Ruddlesden-Popper Ba₂SnO₄, Li atom occupying a Sn lattice site (LiSn), 1 of 5 replaced; MACE-MPA-0+D3(BJ) (machine-learned potential); substitution energy: 4.7 eV
Ca3Cu2Mn2Sb4 in P-3m1, neutral Ca vacancy (9-fold site), 33-atom cell, from the pure elements; r²SCAN (remark: doubtful: it includes the strain energy of another functional's geometry); formation energy: 3.1 eV
CoSn4 in I41/acd, (001) surface, 17.3 Å film; DFT-LDA (remark: doubtful: it includes the strain energy of another functional's geometry); surface energy: 0.7 J/m²
Ta₂O₅ in No. 65, Bi atom occupying a Ta lattice site (BiTa), Bi doping level: 25%; r²SCAN; calculated widest gap near the Fermi level: 1.443 eV; calculated gap between filled and empty levels: 1.443 eV; vs measured: undoped Ta2O5 (phase not stated): band gap 3.85 eV (crystalline)
Hf₅Te₄ in No. 87, I atom occupying a Te lattice site (ITe), 1 of 12 replaced; WC (remark: doubtful: it includes the strain energy of another functional's geometry); substitution energy: 0.8 eV
Si5C3 in P3m1, (11-20) surface, 6.3 Å film; HSE; electron affinity: 4.6 eV
CsCuS in No. 63; PET-OMat-S (machine-learned potential) (remark: without LO-TO splitting); highest zone-center phonon: 411 cm⁻¹
weberite-type Na₂NiCrF₇, neutral F vacancy (VF) (next to 1 Cr), 44-atom simulation cell; r²SCAN (remark: not the ground state); net spin moment of the cell: 21 μB; largest spin moment on one atom: 3.137 μB
Pb₂CdSnTe₄ in No. 160, (112̄0) surface, 11.2 Å thick film; HISS; calculated band gap: 1.2 eV
HgVO₃ in No. 2; r2SCAN+D3(BJ); electron effective mass: 1.60 electron masses
YRhAu₂ in No. 139; r2SCAN+SOC; volume: 18 Å³ per atom
Sr₂MgAg₃Al₄ in No. 115; vdW-DF-C09; density of states within about 0.4 eV of the Fermi level: 0.527 states/eV per atom